DFT results

Calculations on a neutral vanadium-on-zinc antisite in ZnMn2V (P4/mmm) (32-atom simulation cell) with DFT-PBEsol (remark: doubtful) yield a mean density of states in a window of roughly ±0.4 eV centred on E_F of 0.633 states/eV per atom, a spin polarization around the Fermi energy of -44.09 %, a net spin magnetic moment per cell of 19.34 μ_B and a max. atomic spin moment m_s of 1.770 μ_B.

With WC, we obtain for S substituting for Br in Ba2HgO2Br2 (C2/m) (1 in 8) a substitution energy E_sub of 2.70 eV.

Calculations on the GaNi2Ca (10-10) surface (P6_3/mmc) (film 10.6 angstroms in thickness) with DFT-PBEsol (remark: doubtful) yield a mean density of states in a window of roughly ±0.2 eV centred on E_F of 0.787 states/eV per atom.

Calculations on the Ni2ScP2 (100) surface (I4/mmm) (film 5.6 angstroms in thickness) with DFT-r2SCAN yield a vacuum work function of 4.35 eV.

Calculations on Zn2MgTe3 (Cc) with DFT-HSE06 yield an a of 7.655 Å, a lattice parameter b of 13.29 Å, a c of 7.641 Å, a ρ of 4.871 g cm⁻³, a mean nearest-neighbor separation of 2.682 Å and a conventional unit cell angle β of 109.3 °.

With DFT-PBEsol, we obtain for silver replacing cadmium (AgCd) (site 2 of 5) in Zn3Cd5S8 (P3m1) (1/15 substitution) a substitution energy E_sub of 1.79 eV.

Calculations on bromine replacing chlorine (BrCl) in Tm2Ba3O5Cl2 (I4/mmm) (1/4 substitution) with DFT-HSE06 (remark: doubtful) yield a calculated max. energy gap near E_F of 5.033 eV.

With SevenNet-l3i5 (machine-learned potential), we obtain for a neutral missing oxygen atom (VO) (site 1 of 3) in TaLaSr2O6 (P2_1/c) (supercell size: 40 atoms, reference: pure elements) an energy of formation of 6.78 eV.

With DFT-PBEsol, we obtain for the MoW2Ge2Si4 (110) surface (I4mm) (film 6.9 angstroms in thickness) a γ_surf of 2.29 J/m².

Calculations on bismuth replacing tin (BiSn) in SnIr2La5 (Fmmm) (1/4 substitution) with DFT-HSE06 yield a substitution energy E_sub of -0.45 eV.

With DFT-r2SCAN, we obtain for a neutral indium-on-silicon antisite (InSi) (site 2 of 3) in InPd3La2Si4 (P-4m2) (30-atom simulation cell) a mean density of states in a window of roughly ±0.4 eV centred on E_F of 0.333 states/eV per atom.

With r²SCAN+D3(BJ)-ATM, we obtain for Ru2SrSiP (I4mm) a V/N of 17.7 A^3/atom.